Calculated properties

## Li3PtIn3O8 (lithium platinum indium oxide) (R-3m)
DFT (r2SCAN) results
distance between the nearest platinum and oxygen atoms: 2.03 Å
distance between the nearest indium and oxygen atoms: 2.17 Å
distance between the nearest lithium and oxygen atoms: 2.22 Å